formula, system, method, remark, unsigned energy difference of the defect between the two domains [eV]
substitutional Gd on the Hf site with a paired O vacancy at the 180° domain boundary on the (010) plane in polar Pca2₁ HfO₂, "opposite sign of tetragonal distortion in the two domains, no polar-layer offset, local Pbca structure, defect of charge +1 at fractional coordinates (0, 0, 0) and (0.25, -0.25, -0.25) of the paraelectric parent, 3-coordinated oxygen site, wall area 53 Å² per defect", LDA on r2SCAN+rVV10 geometries, "not checked against measurements; the defect partly reverses its neighbours; the defect changes its form as the wall passes; the defect's form is only metastable; uncorrected for its images' field, which can attract the wall", 0.242